Simulation summary

crystal  symmetry  method  shear modulus [GPa]  Young's modulus [GPa]
hexagonal Th2BeGa2Si3  P6_3/mmc, no. 194  r2SCAN meta-GGA  48  125
orthorhombic ordered In2Se2.5S0.5  Imm2, no. 44  r2SCAN meta-GGA  17  47
monoclinic Hg2ScIn3Sn2S12  C2/m, no. 12  r2SCAN+rVV10  21  57
tetragonal YMnFeSi2  I-4m2, no. 119  r2SCAN meta-GGA  82  196
triclinic Rb4Sr4BiV3O16  P-1, no. 2  r2SCAN meta-GGA  22  58
SrLaGaO4  Cmcm  r2SCAN meta-GGA  79  202
tetragonal BaPtAl  P4/nmm, no. 129  r2SCAN meta-GGA  10  25
orthorhombic Zr2Al5Ge  Cmmm, no. 65  r2SCAN meta-GGA  93  219
monoclinic AcB3O6  C2/c, no. 15  r2SCAN meta-GGA  56  146
orthorhombic CaMgTe2  Pnma, no. 62  r2SCAN+rVV10  26  65
trigonal Li9Ba2Cu19  P-3m1, no. 164  r2SCAN+rVV10  21  53
trigonal Hf2TiC3  P-3m1, no. 164  r2SCAN meta-GGA  189  453